Calculated properties

Task: estimate the HSE06 result for defect complex of an oxygen vacancy and an added hydrogen atom near the a-HfO₂/a-SiO₂ heterointerface (2.0 Å into the amorphous HfO2 from interface 1) (remark: one site in one model; includes a wider rearrangement of the stack; not checked against measurements).
Answer: Eb(H) referenced to H interstitial 3.8 Å inside a-HfO₂, bound > 0, EF = EC of a-HfO₂ -0.24 eV